Calculated properties

| Formula | Case | Functional | Remark | Energy relative to the polar Pca21 phase [meV per formula unit] |
|---|---|---|---|---|
| antipolar orthorhombic (Pbca) HfO2 with Eu on 6.25% of the cation sites and compensating vacancies on 1.56% of the O sites | stress-free, one quasi-random Hf30Eu2O63 cell | r2SCAN meta-GGA | not checked against measurements | -12.4 |